Simulation summary

When single layer PbSnSe₂ of SnS type (upper: Sn and Se, lower: Pb and Se) (homogeneous ferroelectric switching, lattice constants fixed, s the path length over all atoms) is calculated with r2SCAN+rVV10 (remark: not checked against measurements), the E(s = 0.12 Å) − E(s = 0) is 6.5 meV per 4-atom cell, the E(s = 0.21 Å) − E(s = 0) is 11.8 meV per 4-atom cell, the E(s = 0.31 Å) − E(s = 0) is 13.5 meV per 4-atom cell, the E(s = 0.37 Å) − E(s = 0) is 13.1 meV per 4-atom cell, the E(s = 0.42 Å) − E(s = 0) is 11.8 meV per 4-atom cell and the E(s = 0.47 Å) − E(s = 0) is 9.0 meV per 4-atom cell.